DFT results

RPBE//rev-vdW-DF2 gives the reaction SiH3OC(CH3)(CHC(CH3)(O))* → acac* + SiH3* on Co/Si-terminated CoSi(100) (acac: acetylacetonate) (remark: it probably has a faster way to split) a transition-state energy relative to the gas-phase reactant of 0.08 eV.

optB88-vdW//rev-vdW-DF2 predicts that the reaction Cu(hfac)2* → Cu(CF3C(O)CC(CF3)O)(hfac)* + H* on Al-terminated θ-CuAl2(001) precovered with 3.8 C2H5 per nm² (1.83 nm² cell, hfac: hexafluoroacetylacetonate) (remark: the same calculation in rev-vdW-DF2 missed its lab check on clean surfaces' barriers; the barrier may be too high, as the path starts above the reactants' lowest state; the layer rearranges into a higher form than its reference, and a lower one may exist) has a transition-state energy relative to the gas-phase reactant of -2.43 eV.

RPBE//rev-vdW-DF2 predicts that the loss of one I atom from adsorbed SiFI3 to the Ni/Si-terminated NiSi(111) surface, leaving SiFI2* and I* has a transition-state energy relative to the gas-phase reactant of 0.56 eV.

rev-vdW-DF2 predicts that the reaction Mo((CH3)3CN)2(N(CH3)2)2* → Mo((CH3)3CN)(N(CH3)2)2* + (CH3)3CN* on Mo(110) precovered with 9.1 NH per nm² (supercell area of 1.75 nm²) (remark: this method missed its lab check on clean surfaces' barriers; the layer rearranges into a higher form than its reference, and a lower one may exist) has a transition-state energy relative to the gas-phase reactant of 0.32 eV.